- L12 TiIr3 (Pm-3m), at 2 GPa: MS-B86bl mean density of states in a window of roughly ±0.2 eV centred on EF 0.654 states/eV per atom, Fermi-surface average of vF 4.879 10⁵ m/s
- rhombohedral AgYPo2 (R-3m, rhombohedral): LDA (VWN) calculated lowest direct band-gap energy E_dir 0.841 eV